First-principles data

r²SCAN predicts that a sheet of CrOCl (+0.5% uniaxial strain in its plane, at right angles to a shortest lattice vector) has an ionization potential of 6.54 eV.